Within DFT (r2SCAN), H impurity at the Σ27 (115)/[1-10] symmetric tilt grain boundary in fcc Cu (interstitial, 3.01 solute atoms per nm²) (remark: may depend on the cell's size) is found to have a d_min(H-Cu) of 1.84 Å, a net Bader charge of the H solute atom of -0.30 e and a dilation normal to the GB plane relative to the clean GB of 0.07 Å.